First-principles data

tetragonal PtCo$_{2}$V$_{2}$ [P4/mbm] by r²SCAN -> spin-wave velocity along the fastest direction 38 km s⁻¹
orthorhombic Fe$_{2}$Sr$_{2}$O$_{5}$ [Fmmm] by r²SCAN -> spin-wave velocity along the fastest direction 28 km s⁻¹
La3FeGaS7 [P63] by r²SCAN -> spin-wave velocity along the fastest direction 19 km s⁻¹, minimum spin-wave velocity 0.68 km s⁻¹